First-principles data

V4Fe3Si (space group Fmm2, #42), spin polarization neglected by r2SCAN meta-GGA => mean atomic volume 12.2 A^3/atom
Mg2MoSe3 (space group P1, #1) by r2SCAN+rVV10 => mean atomic volume 20.3 A^3/atom